We ran RPBE//r²SCAN+rVV10 on the reaction GaCl3(g) → GaCl2* + Cl* (dissociative adsorption) at the two atoms of the upper terrace's last dimer (bare Si and bare Si) on stepped Si(001)-(2×1) with rebonded SB steps, H-terminated except at the reaction site (4.73 nm² surface cell) (remark: not checked against measurements) and found that its adsorption energy before reaction (negative if bound) is -0.81 eV and its reaction energy (from the separated reactants to the product) is -2.08 eV.
When the reaction SiH4(g) → SiH3* + H* (dissociative adsorption) at the two atoms of one dimer (bare Ge and bare Ge) on clean Si0.75Ge0.25(001)-2×1, strained to the lattice of Si (−1.0%) (2.36 nm² cell) is calculated with rev-vdW-DF2//r²SCAN+rVV10 (remark: not checked against measurements; one random arrangement of the alloy), the adsorption energy before reaction (negative if bound) is -0.33 eV and the reaction energy (from the separated reactants to the product) is -1.26 eV.
We ran HSE06-D3(BJ)//r²SCAN+rVV10 with a CCSD(T) cluster correction on the etch step (*CH2)(*O)2SiF + HF(g) → (*CH2)(*O)SiF2 + *OH (HF breaking the Si-O back bond; CH2 in place of one of the site's O neighbours) on hydroxylated (101) face of α-cristobalite (SiO2) bearing 4.9 Q³ silanols per nm² (1.63 nm² surface cell) (remark: not checked against measurements) and found that its adsorption energy before reaction (negative if bound) is -0.68 eV and its reaction energy (from the separated reactants to the product) is 0.23 eV.
When the reaction SiH2I2(g) → SiH2I* + I* (dissociative adsorption) at the two atoms of one dimer (bare Ge and bare Ge) on H-terminated Ge(001)-(2×1) except at the reaction site (2.56 nm² surface cell) is calculated with r²SCAN+rVV10 (remark: not checked against measurements), the adsorption energy before reaction (negative if bound) is -0.66 eV and the reaction energy (from the separated reactants to the product) is -2.16 eV.
When the reaction SiH2Cl2(g) → SiHCl2* + H* (dissociative adsorption) at two neighbouring top atoms (bare C and bare C) on 4H-SiC (000-1) surface with the remaining sites H-covered (0.98 nm² surface cell) is calculated with HSE06-D3(BJ)//r²SCAN+rVV10 (remark: not checked against measurements), the adsorption energy before reaction (negative if bound) is -0.55 eV and the reaction energy (from the separated reactants to the product) is -4.93 eV.
We ran r²SCAN+rVV10 on the reaction GeH4(g) → GeH3* + H* (dissociative adsorption; GeH3 goes to the Sn atom and H to the Ge atom) at the two atoms of one dimer (bare Ge and bare Sn) on adsorbate-free Ge(001)-(2×1) (2.56 nm² surface cell) (remark: not checked against measurements) and found that its adsorption energy before reaction (negative if bound) is -0.42 eV and its reaction energy (from the separated reactants to the product, at the best site found) is -1.40 eV.
When the reaction In(CH3)3(g) + H* → In(CH3)2* + CH4(g) (exchange with a surface group; the molecule's C atom bonds to the surface group's H atom, and the rest of the molecule stays on the surface) at a surface P atom on H-capped In0.5Ga0.5P(001)-2×2 (1.28 nm² periodic cell with one H atom on every dimer) is calculated with RPBE//r²SCAN+rVV10 (remark: not checked against measurements; one random arrangement of the alloy), the adsorption energy before reaction (negative if bound) is 0.06 eV, the reaction energy (from the separated reactants to the separated products) is -0.84 eV, the reaction energy (from the separated reactants to the adsorbed products, before desorption) is -0.67 eV and the desorption energy of the gaseous product is -0.17 eV.
We ran RPBE//r²SCAN+rVV10 on the reaction AsH2C(CH3)3(g) → AsHC(CH3)3* + H* (dissociative adsorption; AsHC(CH3)3 goes to the Si atom and H to the Ge atom) at the two atoms of one dimer (bare Si and bare Ge) on otherwise H-covered Si(001)-2×1 (2.36 nm² cell) (remark: not checked against measurements) and found that its adsorption energy before reaction (negative if bound) is -0.43 eV and its reaction energy (from the separated reactants to the product) is -1.15 eV.
When the reaction HfCl4 → HfCl3* + Cl* (dissociative adsorption) on adsorbate-free MgO(100) (1.41 nm² surface cell) is calculated with r²SCAN+rVV10 (remark: not checked against measurements), the adsorption energy before reaction (negative if bound) is -2.46 eV.
When the etch step COF2(g) → COF (on 1 O and 1 Zn) + F (on 2 Zn) (COF2 breaking its C-F bond) on clean (10-10) face of ZnO in the wurtzite structure (1.34 nm² surface cell) is calculated with RPBE//r²SCAN+rVV10 (remark: not checked against measurements; the path starts from an adduct), the adsorption energy before reaction (negative if bound) is -0.47 eV.
We ran ωB97M-V//r²SCAN+rVV10 on the reaction SiH4(g) + H* → SiH3* + H2(g) (exchange with a surface group; the molecule's H atom bonds to the surface group's H atom, and the rest of the molecule stays on the surface) at a surface Al atom on AlN(0001) with adsorbed H (fractional H surface coverage 0.75, slab supercell with 1.00 nm² surface area per side) (remark: not checked against measurements) and found that its adsorption energy before reaction (negative if bound) is -0.95 eV, its reaction energy (from the separated reactants to the separated products) is -0.35 eV, its reaction energy (from the separated reactants to the adsorbed products, before desorption) is -0.77 eV and its desorption energy of the gaseous product is 0.42 eV.
When the reaction MoCl5 → MoCl4* + Cl* (dissociative adsorption) on uncovered Cu(110) surface (1.08 nm² surface cell) is calculated with r²SCAN+rVV10 (remark: not checked against measurements), the adsorption energy before reaction (negative if bound) is -5.22 eV, the reaction energy (from the separated reactants to the product) is -5.73 eV and the reaction energy (from the separated reactants to the product, at the best site found) is -5.97 eV.
We ran rev-vdW-DF2//r²SCAN+rVV10 on the ligand transfer F* + AlCl(CH3)2 → Cl* + AlF(CH3)2, which hands Cl to a top Hf atom (originally bonded to 5 F and 3 O) on fluorinated monoclinic HfO2(-111), with 18.3 F per nm² (1.31 nm² cell) (remark: not checked against measurements; the starting site has a lower form; the surface is metastable, as it has a lower form) and found that its adsorption energy before reaction (negative if bound) is -1.16 eV and its reaction energy (from the separated reactants to the adsorbed products, before desorption) is -0.73 eV.
When the reaction O-H* + InMe3 → O-InMe2* + CH4 (first ligand exchange) on hydroxyl-terminated α-Al2O3(0001), 15.3 bridging OH per nm² (1.37 nm² surface cell) is calculated with rev-vdW-DF2//r²SCAN+rVV10 (remark: not checked against measurements), the adsorption energy before reaction (negative if bound) is -1.06 eV, the reaction energy (from the separated reactants to the separated products) is -1.38 eV, the reaction energy (from the separated reactants to the separated products, at the best site found) is -1.45 eV, the reaction energy (from the separated reactants to the adsorbed products, before desorption) is -1.53 eV and the desorption energy of the gaseous product is 0.15 eV.
When the reaction O-H* + SiCl4 → O-SiCl3* + HCl (first ligand exchange) on hydroxylated monoclinic ZrO2(-111), with 4.5 bridging OH per nm² (1.33 nm² cell) is calculated with r²SCAN+rVV10 (remark: not checked against measurements), the adsorption energy before reaction (negative if bound) is -1.91 eV, the reaction energy (from the separated reactants to the separated products) is -1.13 eV and the reaction energy (from the separated reactants to the separated products, at the best site found) is -1.20 eV.
We ran rev-vdW-DF2//r²SCAN+rVV10 on the reaction SiH2Cl2 → SiH2Cl* + Cl* (dissociative adsorption) on bare Mo(110) (1.12 nm² cell) (remark: not checked against measurements) and found that its adsorption energy before reaction (negative if bound) is -2.57 eV and its reaction energy (from the separated reactants to the product) is -3.51 eV.
When the reaction SiH4(g) + H* → SiH3* + H2(g) (exchange with a surface group; the molecule's H atom bonds to the surface group's H atom, and the rest of the molecule stays on the surface) at a surface P atom on H-covered InP(001)-2×2 (one H on each dimer, 1.39 nm² cell) is calculated with rev-vdW-DF2//r²SCAN+rVV10 (remark: not checked against measurements), the adsorption energy before reaction (negative if bound) is -0.26 eV, the reaction energy (from the separated reactants to the separated products) is 0.22 eV, the reaction energy (from the separated reactants to the adsorbed products, before desorption) is 0.18 eV and the desorption energy of the gaseous product is 0.04 eV.
When the reaction Ga(CH3)3(g) → Ga(CH3)2* + CH3* (dissociative adsorption; Ga(CH3)2 goes to the N atom and CH3 to the Ga atom) at two bonded surface atoms (bare Ga and bare N) on clean (10-10)-oriented GaN surface (1.32 nm² surface cell) is calculated with rev-vdW-DF2//r²SCAN+rVV10 (remark: not checked against measurements), the adsorption energy before reaction (negative if bound) is -1.35 eV and the reaction energy (from the separated reactants to the product) is -2.28 eV.